Calculations on intermetallic Mg6Pd5Pt (Cmmm) with DFT (r2SCAN) yield a real part ε1 of the complex permittivity for 633 nm light of -9.8 and an imaginary dielectric function ε2(633 nm) of 9.9.
Calculations on intermetallic Hf2ZrIr3 (Cmmm) with DFT (r2SCAN) yield a cell volume per atom of 17.6 A^3/atom.
With DFT (r2SCAN), we obtain for the iron iridium silicide Fe3Ir3Si2 (R3m) a cell volume per atom of 12.8 A^3/atom.
Calculations on Cs2PdBrCl5 (I4mm) with r2SCAN+rVV10 yield a hole effective mass in the ab plane of 2.6 m₀ and a m*h,∥c of 1.4 m₀.
With DFT (r2SCAN), we obtain for MnPaSeS2 (P21/m) an E_f of -1.49 eV per atom.
With r2SCAN+rVV10, we obtain for the cesium barium tin selenide Cs2BaSn2Se4 (C2/m) a ⟨q_Bader⟩(Cs) of 0.78 e, a ⟨q_Bader⟩(Ba) of 1.42 e, a ⟨q_Bader⟩(Sn) of 0.72 e and a ⟨q_Bader⟩(Se) of -1.10 e.
Calculations on ZnPt2O6 (P-31m) with DFT (r2SCAN) yield a μ_Pt of 0.25 μB and a μ_O of 0.22 μB.
Calculations on the yttrium molybdenum nitride YMoN3 (Pmc21) with DFT (r2SCAN) yield an electron effective mass along a of 1.1 m₀, an electron effective mass me* along the c direction of 1.3 m₀ and a me*[010] of 1.4 m₀.